- HfZr2TiO8 in I-4, +1% biaxial strain in the (110) plane: SevenNet-l3i5 (machine-learned potential) strain-induced change in total energy -1.108 meV/atom, mean in-plane stress (negative in compression) -0.817 GPa
- GeSi3 in Imm2, +1.5% biaxial strain in the (010) plane: DFT (PBEsol) strain-induced change in total energy 6.000 meV/atom, mean in-plane stress (negative in compression) 3.035 GPa
- zinc-blende GeSi, +0.8% biaxial strain parallel to (001): Tersoff (force field) strain-induced change in total energy 1.284 meV/atom, mean in-plane stress (negative in compression) 1.199 GPa
- BrClLi6O2 in P4/mmm, +2% (001) biaxial strain, out-of-plane dimension fixed: MACE-MPA-0 (machine-learned potential) strain-induced change in total energy 3.918 meV/atom, mean in-plane stress (negative in compression) 2.378 GPa
- Al6HfO12Sr in C2, +1.5% (001) biaxial strain, out-of-plane dimension fixed: SevenNet-l3i5+D3(BJ) (machine-learned potential) strain-induced change in total energy 2.075 meV/atom, mean in-plane stress (negative in compression) 1.677 GPa
- C4Hf5N in R-3m, +2.4% biaxial strain parallel to (0001): DFT (PBEsol) (remark: doubtful: two programs disagree under PBEsol) strain-induced change in total energy 23.43 meV/atom
- Li4O10Si2TiZr in P4mm, -1.2% biaxial strain parallel to (001): rigid-ion Morse (force field) (remark: doubtful: it relaxed to a cell whose proportions differ from the given one's by over 8%) strain-induced change in total energy 3.250 meV/atom, mean in-plane stress (negative in compression) -4.244 GPa
- monoclinic aluminum niobate, +4.5% (100) biaxial strain, out-of-plane dimension fixed: DFT (PBE) strain-induced change in total energy 53.32 meV/atom, mean in-plane stress (negative in compression) 14.02 GPa
- MoS4Se4W3 in Cm, under +4.5% shear between [001] and [010]: GFN1-xTB (tight binding) strain-induced change in total energy 8.534 meV/atom, τ 3.375 GPa
- Al5GaP6 in Cm, +3% (100) biaxial strain, out-of-plane dimension fixed: PET-MAD-S 1.6 (machine-learned potential) strain-induced change in total energy 19.79 meV/atom, mean in-plane stress (negative in compression) 4.831 GPa
- AsNbPTa in Imm2, +1% biaxial strain parallel to (100): DFT-LDA strain-induced change in total energy 3.095 meV/atom, mean in-plane stress (negative in compression) 3.192 GPa
- AlN2Sc in P3m1, +3% (0001) biaxial strain, out-of-plane dimension fixed: DFT (r2SCAN) strain-induced change in total energy 25.49 meV/atom, mean in-plane stress (negative in compression) 10.63 GPa
- Br3Cl3Cs2Zn2 in P-6m2, -1.2% biaxial strain parallel to (10-10): DFT (PBE) strain-induced change in total energy 1.195 meV/atom, mean in-plane stress (negative in compression) -0.415 GPa
- AlGa6InN8 in Cm, +1.5% uniaxial deformation along [100]: GFN1-xTB (tight binding) strain-induced change in total energy 1.371 meV/atom, applied uniaxial stress (σ > 0 for tension) 2.191 GPa
- Cu6NiPt in P4/mmm, +1.5% biaxial strain parallel to (001): EAM (force field) strain-induced change in total energy 2.220 meV/atom, mean in-plane stress (negative in compression) 1.929 GPa
- AsLi2O6Ta in R3, -1.2% biaxial strain parallel to (0001): DFT (PBE) strain-induced change in total energy 2.451 meV/atom, mean in-plane stress (negative in compression) -3.396 GPa